Formula & System & Theory & Remark & Result \\
\hline
bare TiN(100) slab & reaction C4H7O* + H2O → butanal + OH* at a full inhibitor layer of butanal (bound by butanal → C4H7O* + ½ H2; 5.6 per nm²), 1.78 nm² periodic slab model & r2SCAN+rVV10 & - & Bader charge of the reacting C atom at the transition state -0.16 e; Bader charge of the reacting H atom at the transition state 0.38 e \\
bare tungsten(110) & reaction HfCp(NMe2)3 → C11H22HfN3* + H* (by C-H scission; HfCp(NMe2)3 = (cyclopentadienyl)tris(dimethylamido)hafnium) at a full inhibitor layer of (dimethylamino)dimethyl(octyl)silane (bound by SiMe2(nOct)(NMe2) → SiC11H26N* + CH3*; 1.3 per nm²), less one molecule per cell,, 1.48 nm² periodic slab model & r2SCAN+rVV10 & the inhibitors move aside, over an unknown barrier & Bader charge of the reacting C atom at the transition state -0.52 e; Bader charge of the reacting H atom at the transition state -0.10 e \\
bare ruthenium(0001) & reaction Ru(tmm)(CO)3 → Ru(tmm)(CO)2* + CO* (Ru(tmm)(CO)3 = tricarbonyl(trimethylenemethane)ruthenium) at a full inhibitor layer of CF3C2H4SH (bound by CF3C2H4SH → C3H4SF3* + ½ H2; 5.7 per nm²), less one molecule per cell,, 1.57 nm² periodic slab model & r2SCAN+rVV10 & the inhibitors move aside, over an unknown barrier; the reference layer relaxed to a lower form & Bader charge of the reacting C atom at the transition state 0.69 e \\